Calculated properties

With vdW-DF-cx, we obtain for the (110) facet of tetragonal CoMnV₂ [P4/mmm] (6.1 Å slab) a surface energy of 3.09 J/m2.